We ran r²SCAN+rVV10 on a freestanding (101)-oriented tetragonal Hf0.5Zr0.5O2 (P42/nmc) thin film with a thickness of 5 cation layers (indexed on a 3.6 × 3.6 × 5.2 Å cell, Hf and Zr in alternate planes, with 1 × (3 O replaced by 2 N) on each face per 45 Å² cell) (remark: not checked against measurements; it may have no barrier to the lower form; only metastable) and found that its modulus of the in-plane polar displacement uIP (cations relative to anions, slab centre) is 0.021 Å and its mid-film cation–anion polar displacement (out-of-plane magnitude) is 0.004 Å.
We ran r²SCAN+rVV10 on a free-standing (110) film of 6 cation layers cut from tetragonal (P42/nmc) ZrO2 (indexed on a 3.6 × 3.6 × 5.2 Å cell, with 1 HF taken up on each face per 26 Å² cell) (remark: not checked against measurements; it may have no barrier to the lower form; only metastable) and found that its modulus of the in-plane polar displacement uIP (cations relative to anions, slab centre) is 0.029 Å and its mid-film cation–anion polar displacement (out-of-plane magnitude) is 0.000 Å.
When a freestanding (110)-oriented tetragonal HfO2 (P42/nmc) thin film with a thickness of 8 cation layers (indexed on a 3.6 × 3.6 × 5.2 Å cell, with 2 × (O replaced by 2 F) on each face per 26 Å² cell) is calculated with r²SCAN+rVV10 (remark: not checked against measurements; it may have no barrier to the lower form; only metastable), the modulus of the in-plane polar displacement uIP (cations relative to anions, slab centre) is 0.106 Å and the mid-film cation–anion polar displacement (out-of-plane magnitude) is 0.003 Å.
When a suspended 8-cation-layer-thick TiO2 membrane cut parallel to the (110) plane of anatase (I41/amd) (bare) is calculated with r²SCAN+rVV10 (remark: not checked against measurements), the modulus of the in-plane polar displacement uIP (cations relative to anions, slab centre) is 0.046 Å and the mid-film cation–anion polar displacement (out-of-plane magnitude) is 0.000 Å.